* dhcp aluminum: PBEsol+D3(BJ) (remark: doubtful) density of states within about 0.4 eV of the Fermi level 0.443 states/eV per atom
* zirconium carbosulfide MAX phase, N dopant on a S site, dopant: N, 25%: PBEsol (remark: doubtful: the average over energy may be far from the value at the Fermi level itself, and can even change the other way) density of states within about 0.4 eV of the Fermi level 0.226 states/eV per atom